DFT results

Calculations on Fe3Co4Ni2Si3 (P-3m1, no. 164) (+1% (0001) biaxial strain) with PBE yield a lattice parameter along the a axis of 4.013 Å, a c of 9.699 Å, a density of 7.426 g/cm^3, an average nearest-neighbor distance ⟨d_NN⟩ of 2.412 Å, a shortest Si nearest-neighbour distance of 2.394 Å and a first-shell Si bond distance (max.) of 2.831 Å.